DFT results

M-phase (P21/c) Hf0.5Zr0.5O2 (111) film with 5 layers of metal ions and vacuum on both sides, Hf and Zr in alternate planes, with 4 H2O taken up on each face per 49 Å² cell / r2SCAN+rVV10 (remark: not checked against measurements; sensitive to the arrangement of H) / mean bond length of OH bound to 2 cations (at the face with the higher vacuum level) 2.15 Å / mean Bader charge of OH bound to 2 cations (at the face with the higher vacuum level) -0.69 e / mean bond length of H2O bound to 1 cation (at the face with the higher vacuum level) 2.41 Å / mean Bader charge of H2O bound to 1 cation (at the face with the higher vacuum level) 0.01 e